amorphous InGaZnO4 of low density (4.75 g/cm³), O atom (bonded to 2 In and 1 Ga at 1.87 to 2.12 Å), defect-free, quenched sample 5 by HSE06 on r2SCAN geometries (remark: such values missed their lab check; a learned potential made the glass) -> ¹⁷O NMR quadrupolar coupling parameter C_Q 5.39 MHz